- monoclinic Al₄Fe₃Re₂ (010) in C2/m: DFT-r2SCAN surface energy 2.04 J/m²
- ZnO in F-43m: DFT-r2SCAN density 5.73 g/cm³, energy above competing phases 9 meV/atom, cohesive energy 3.78 eV/atom [experiment: ZnO (P63mc): density = 5.61 g/cm³ (bulk), cohesive energy = 174 kcal/mol]
- tetragonal TiAlN₂ (110) in P4/mmm: DFT-r2SCAN work function 2.43 eV
- monoclinic Ti₄Sb₂O₁₁ in C2/c: a search for surface states (r²SCAN) (remark: may differ on a face or cut of like energy) theoretical reach of empty surface states into the gap 0.00 eV, theoretical reach of filled surface states into the gap 0.19 eV, theoretical part of the gap that surface states fill 0.19 eV
- tetragonal BeZn₄S₅ in I4̄m2: r²SCAN+rVV10 density 3.91 g/cm³, energy above competing phases 21 meV/atom, cohesive energy 3.61 eV/atom
- NaCu6In6 in Immm, (110) surface: DFT-r2SCAN surface energy 0.77 J/m²
- La4O4SeS2 in Amm2: DFT-r2SCAN volume 20.6 Å³ per atom
- corundum-type Ta₂Mg₄O₉ in P3̄c1: DFT-r2SCAN elongation of the equilibrium shape 1, flatness of the equilibrium shape 1.04, share of the equilibrium shape on its main form of face 45 %, mean surface energy of the equilibrium shape 1.32 J/m², formation energy of a 5 nm particle -2.998 eV per atom, sphericity of the equilibrium shape 0.92
- monoclinic Zr₄Bi₂O₁₁ in C2/c: DFT-r2SCAN volume 15.1 Å³ per atom
- Li3Fe2F7 in C2/c: r²SCAN+U bulk modulus 63 GPa
- tetragonal In₃ZnCa₄ (110) in P4/mmm: DFT-r2SCAN (remark: on (110), nearest to Ca) barrier to splitting adsorbed H2 in r2SCAN 0.10 eV, barrier to splitting gaseous H2 in r2SCAN 0.039 eV, transition-state energy for splitting H2 in r2SCAN 0.04 eV
- hexagonal Pt₂Ba₃Sb₃ in P6̄2m: DFT-r2SCAN theoretical band gap 0.00 eV